DFT results

Calculations on MoF5_ad on the Si termination of tetragonal MoSi2(112) already bearing F adatoms at an areal density of 9.7 nm⁻² (lateral cell area: 1.24 nm²) with optB88-vdW//rev-vdW-DF2 (remark: the same calculation in rev-vdW-DF2 missed its lab check on clean surfaces; the surface itself rearranges; the layer rearranges into a higher form than its reference, and a lower one may exist; an adsorbed state may be short-lived; it may split as it lands; may include a further rebuilding of the surface) yield an adsorbate binding energy (negative = attractive) of -0.89 eV and a change in adsorption energy relative to the clean surface (positive = weaker binding) of 1.99 eV.

With ωB97X-D3(BJ), we obtain for the gas-phase oxidative addition of Si2H6 to IrCl(CO)3 to form Ir(SiH3)2Cl(CO)3 a Hirshfeld charge on Ir in the product of 0.02 e.

With PBE0-D3(BJ)//ωB97X-D3(BJ), we obtain for the gas-phase dissociative ionization e⁻ + RhCp → Rh⁺ + Cp + 2 e⁻ (remark: not checked against measurements; an atom's spin-orbit lowering may be too small) a thermodynamic threshold (T = 0 K) of 10.60 eV.

With B2GP-PLYP-D3(BJ)//ωB97X-D3(BJ), we obtain for gaseous SiF (name: fluorosilylidyne radical) (remark: not checked against measurements) a vertical IE of 7.44 eV, an EA_v of 0.70 eV and a vertical detachment energy of the anion of 0.85 eV.

Calculations on a Ta substitutional on Al in wurtzite aluminum nitride (defects of charge +2, no scattering by free electrons or holes, mean over crystal directions) with PBEsol (partly with r2SCAN force constants) + T-matrix and Boltzmann transport (remark: the same calculation in r2SCAN missed its lab check on dopants that give free carriers; the defect's scattering is probably a little low) yield a lattice thermal conductivity at 300 K for a defect concentration of 1 × 10¹⁷ cm⁻³ of 310 W/(m·K), a lattice thermal conductivity (LTC) with 1 × 10^18 defects/cm^3 at T = 300 K of 290 W/(m·K), a phonon thermal conductivity at 300 K and a defect density of 1 × 10¹⁹ cm⁻³ of 217 W/(m·K), a lattice thermal conductivity at 300 K for a defect concentration of 1 × 10²⁰ cm⁻³ of 95.0 W/(m·K) and a phononic thermal conductivity at 300 K with 1 × 10²¹ defects per cubic centimetre of 24.0 W/(m·K).

With r2SCAN+rVV10, we obtain for the band of the rock of SiH2 bonded to Cl and Si (mixed with the motion of the slab's own bonds; Si-Cl stretch of Cl bonded to Si; one mode per cell) at the reacting site after the step SiH2Cl2(g) → SiH2Cl* + Cl* (at two bonded surface atoms (bare Si and bare Si)) on otherwise H-saturated Si(110) surface (A_cell = 1.3 nm²) (remark: not checked against measurements; this method's intensities are noisy on Si and Ge, and weak ones by twofold or more; the product may have lower forms) an out-of-plane IR intensity per cell of 0.2 km/mol.

Calculations on the reaction Ni(iPr-amd)2* → Ni(iPr-amd)* + iPr-amd* on Ni/Si-terminated NiSi(111) (iPr-amd: N,N'-diisopropylacetamidinate) with harmonic transition-state theory on RPBE//rev-vdW-DF2 (remark: the barrier may be far too high, as the path may not begin at the reactant's lowest pose) yield a log10 of the forward rate constant in s⁻¹ at 200 °C of 1.8, a log10 of the forward rate constant in s⁻¹ at 300 °C of 3.6, a log10 of the forward rate constant in s⁻¹ at 400 °C of 4.9, a log10 of the reverse rate constant in s⁻¹ at 300 °C, per site at unit coverages of -23.4 and a log10 of the reaction probability per gas-surface collision at 300 °C of -17.7.

Calculations on the etch step *RuOF2 + *F → RuOF3(g) (the Ru is an adatom, and takes F from the terrace) on Ru(0001) with 1.0×10¹⁴ cm⁻² F adsorbed on the terrace (A = 1.01 nm² per surface cell) with r2SCAN+rVV10 (remark: not checked against measurements) yield an E_rxn to the adsorbed product state of 0.54 eV and a ΔE_reaction (product adsorbed, most stable form found) of 0.16 eV.

Calculations on a surface Si atom (bonded to 3 Co and 3 Si, and to N of the adsorbate; 0.1 Å below the adsorbate-free surface's top heavy atom) beside intact adsorbed NH3 on CoSi2(111) without adsorbates, its outer trilayer consisting of one Co plane between two Si planes (adsorbed at an areal density of 0.91/nm²) with r2SCAN ΔSCF on r2SCAN+rVV10 geometries (remark: its lab check passed, but had no case like this) yield a Si 2p3/2 binding energy (referenced to the Fermi level, calibrated to one measured line) of 99.58 eV, a Si 2p3/2 binding energy shift relative to the substrate peak of 0.19 eV, a Si 2p3/2 CLS in the initial-state approximation, relative to the substrate peak of 0.19 eV and a core-hole screening contribution to the Si 2p3/2 BE shift relative to the substrate signal of 0.00 eV.

With HSE06 on r2SCAN geometries, we obtain for an O atom (bonded to 1 In and 2 Zn at 1.86 to 1.97 Å) in amorphous In-Ga-Zn oxide (In:Ga:Zn = 1:1:4) (defect-free, quenched sample 1) (remark: such values missed their lab check; a learned potential made the glass) a ¹⁷O quadrupole coupling constant (C_Q) of 4.68 MHz.

With DD-PBE0 on r2SCAN geometries, we obtain for one In interstitial in organosilicate glass (SiCOH) with one CH3 per Si (E_F − E_VBM = E_g/2) (remark: not checked against measurements; the glass is a bond-switching model) a most stable charge state of 1 e.

Calculations on a Mn substitutional on Zn in zincite (zinc oxide) (charge +2, spin 3/2, about Cs symmetry, nucleus: Zn with 4 O at 1.93 to 2.04 Å, 3.33 Å from the atom with the most spin, mean of 2 alike) with PBEsol on HSE06 geometries (remark: the isotropic part lacks core polarization) yield a ⁶⁷Zn Fermi contact parameter a of 4.39 MHz and a b(⁶⁷Zn) (hyperfine convention A∥ = a + 2b) of 0.45 MHz.